Calculated properties

| compound | symmetry | case | experimental value | theory | result |
|---|---|---|---|---|---|
| CsScTe2 | #140 | (100) face | - | DFT-r2SCAN | γ_surf 0.16 J/m2 |
| Y2FeSbO7 | Imma | - | - | r2SCAN+U | magnetization M 0.00 μ_B/atom |
| β-mercury(I) molybdate | - | - | - | r2SCAN+rVV10 | ΔH_f -1.38 eV per atom |
| orthorhombic yttrium monoaluminate | - | - | density = 5.35 g/cm³ (perovskite, from unit-cell volume) | DFT-r2SCAN | density 5.34 g/cm^3; E_hull (compound itself excluded from the hull) 0 meV atom⁻¹ |
| Sr2Pb6La4V5S22 | #2 | orbitals: La Pb S Sr V | - | r2SCAN+rVV10 | relative La-s weight at the conduction band edge of the isolated layer 0.00 %; La-d weight at the CBM (freestanding layer) 1 %; share of La f at the bottom of a free layer's empty states 0.00 %; relative Pb-s weight at the conduction band edge of the isolated layer 0.00 %; relative Pb-p weight at the conduction band edge of the isolated layer 0.00 %; relative S-s weight at the conduction band edge of the isolated layer 1 % |
| LaZnSbO | #129 | H interstitial (H_i) | - | r2SCAN, against HSE06's band edges | depth of the donor charge transition level from the CBM 0.39 eV; depth ΔE of the deepest defect level from the closer of E_c and E_v 0.19 eV; acceptor transition level relative to the valence band maximum 0.19 eV; formation energy of interstitial H⁺ with the Fermi level at the valence band maximum 1.68 eV |
| Nb3AsS6 | P63/mcm | - | - | DFT-r2SCAN | compression modulus 83 GPa |
| CoNiSn3 | #156 | (0001) face | - | RPBE | H adsorption energy (RPBE) -0.15 eV |